Simulation summary

Task: estimate the DFT-HSE06 result for MoHg6P13Te (space group P-3).
Answer: computed band gap 0.00 eV

Task: estimate the DFT-r2SCAN result for MgB16N16 (space group P3m1).
Answer: computed band gap 1.38 eV

Task: estimate the DFT-HSE06 result for BiBe31InTe31 (space group R3m).
Answer: computed band gap 2.50 eV

Task: estimate the DFT-r2SCAN result for ThMgAl44Si14 (space group P4/m).
Answer: computed band gap 0.00 eV

Task: estimate the DFT-HSE06 result for LaBiO3 (space group R-3m).
Answer: computed band gap 3.06 eV

Task: estimate the HSE06+D3 result for Cd4Al6Te13 (space group I-43m).
Answer: computed band gap 1.40 eV

Task: estimate the DD-r2SCANH with spin-orbit coupling result for Ba3W2O9 (space group R-3c).
Answer: computed band gap 6.08 eV

Task: estimate the DFT-HSE06 result for NASICON-type silver titanium phosphate.
Answer: computed band gap 3.88 eV

Q: What does DFT-HSE06 give for ZrSn2O4 (space group P2_1/c)?
A: The computed band gap is 1.34 eV.

Q: What does DFT-HSE06 give for NaNiVO4 (space group P4_122)?
A: The computed band gap is 4.11 eV.

Task: estimate the r2SCAN0 result for Sr16AuZr7O32 (space group P-1).
Answer: computed band gap 3.40 eV

Task: estimate the DFT-HSE06 result for Sb4B3N3 (space group P321).
Answer: computed band gap 0.65 eV

Q: What does GW (G0W0 from r2SCAN) give for aluminium sulfide (space group R3m)?
A: The computed band gap is 3.42 eV.
Measurements on Al2S3 (P61) find a band gap of 4.1 eV.

Q: What does r2SCANh give for TiSn3O8 (space group Immm)?
A: The computed band gap is 3.48 eV.

Q: What does DFT-HSE06 give for Sr3Lu4O9 (space group R32)?
A: The computed band gap is 4.71 eV.

Q: What does DFT-HSE06 give for Na2Mg2NiAl22Ti2O41 (space group C2/m)?
A: The computed band gap is 4.14 eV.

Task: estimate the DFT-r2SCAN result for LiMgGeSe3 (space group P-31m).
Answer: computed band gap 2.10 eV

Task: estimate the HSE06+D3 result for PtOsP8F24 (space group R3m).
Answer: computed band gap 2.12 eV

Task: estimate the DFT-HSE06 result for Ra7Ba25O32 (space group Pm-3m).
Answer: computed band gap 3.14 eV

Q: What does DFT-HSE06 give for FeW4(N2)2(N3)22Br (space group P1)?
A: The computed band gap is 0.54 eV.

Q: What does DFT-HSE06 give for La4Pd2ThTe8 (space group P2_1)?
A: The computed band gap is 1.47 eV.

Task: estimate the DFT-HSE06 result for Li6TaSb17O48 (space group C2/m).
Answer: computed band gap 2.58 eV

Task: estimate the G0W0 with spin-orbit coupling result for La2MgZrO6 (space group P2_1/c).
Answer: computed band gap 7.14 eV

Task: estimate the DFT-HSE06 result for HfSi2N4 (space group P-3m1).
Answer: computed band gap 2.16 eV